{"formula": "amorphous gallium-zinc oxide (5:1 Ga:Zn)", "case": "Ga atom (bonded to 4 O; 3.53 Å from the defect) at interstitial H (charge +1; as a hydroxyl; nearest metals Ga at 2.5 Å, Ga at 2.6 Å, Ga at 3.1 Å, Ga at 3.4 Å and Ga at 3.5 Å)", "xc": "DFT (r2SCAN)", "remark": "such values missed their lab check; a learned potential made the glass", "nuclear quadrupole coupling constant C_Q of ⁷¹Ga [MHz]": -17.3, "electric field gradient asymmetry parameter": 0.61}